Within PBEsol + harmonic transition-state theory on rescaled r2SCAN geometries and vibrations, interstitial H diffusion in cubic PtAl2 in Fm-3m, #225 (over-barrier hopping only, P_H2 = 1 bar, extrapolated from the dilute limit, compound precipitation ignored) (remark: not checked against measurements; the saddle has a very soft mode, so its vibrations are rough) is found to have a base-10 logarithm of the permeability in atoms per meter per second at 100 °C of 9.5, a base-10 logarithm of the permeability in atoms per meter per second at 400 °C of 14.1 and a base-10 logarithm of the permeability in atoms per meter per second at 800 °C of 16.3.